Simulation summary

GaAlS3 (No. 167) / PBEsol / mean electron mass: 0.34 electron masses